Computed values

Within DFT-HSE06, the point defect Cr_{P} in Ag₃PS₄ (silver orthothiophosphate) in Pmn2₁, #31 (substituted fraction x = 1/4) (remark: doubtful: it includes the strain energy of another functional's geometry) is found to have a substitution energy of 0.9 eV. Within DFT-HSE06, a slab cut parallel to the (101̄0) plane of Zr₂HfC₃ (approx. thickness: 11 Å, orientation: {211} (parent cubic basis), substitution: Si for outermost C) is found to have a density of states within about 0.2 eV of the Fermi level of 0.254 states/eV per atom. AlGaP₂ in P2/m, #10 was studied in DFT-r2SCAN, where its volume equals 21 Å³ per atom. Within DFT-HSE06, the (010) surface of Sn5GeSe6 in C2/m (12.5 Å film) (remark: doubtful: it includes the strain energy of another functional's geometry) is found to have a surface energy of 0.1 J/m². Within DFT-r2SCAN, the point defect K_{Ba} (14-fold site) in Al₃Ga₂Ba₃ in P6₃/mmc, #194 (substituted fraction x = 1/12) is found to have a density of states within about 0.4 eV of the Fermi level of 0.426 states/eV per atom. Within N12-SX, ZrV₂O₇ (zirconium pyrovanadate) in Pa3̄, #205 is found to have a computed widest gap near the Fermi level of 4.098 eV and a computed gap between filled and empty levels of 4.098 eV. When ZrV2O7 (Pa-3) is measured, the optical gap is 2.05 eV (ceramic, 298 K, UV-vis absorption). In substituting for Au (12-fold site) in Sr2Pd5Au5 in Pmmm (1 in 10) was studied in DFT-PBEsol, where its density of states within about 0.4 eV of the Fermi level equals 0.423 states/eV per atom. The point defect Sb_{Ge} in CdNa₂GeSe₄ in I4̄, #82 (substituted fraction x = 1/4) was studied in DFT-PBEsol, where its substitution energy equals 1.2 eV.